First-principles data

* a shorted capacitor of polar (Pca21) HfO2 (001) between Ti-ended TiN(111) electrodes, 8 cation planes thick, rock-salt TiN strained to fit the film, abrupt single-domain model, polarization counted from cubic fluorite, with 1/2 O removed for each outermost cation at its top interface, polarized toward the top interface, at the interface that the polarization points away from: r²SCAN+rVV10 (remark: not checked against measurements) O(film)–Ti(electrode) contacts per unit interface area 22.9 per nm², shortest O(film)–Ti(electrode) distance 2.06 angstrom, average O–Ti contact length (O in the film, Ti in the electrode) 2.16 angstrom, Hf(film)–Ti(electrode) contacts per unit interface area 28.0 per nm², shortest Hf(film)–Ti(electrode) distance 2.90 angstrom, average Hf–Ti contact length (Hf in the film, Ti in the electrode) 3.44 angstrom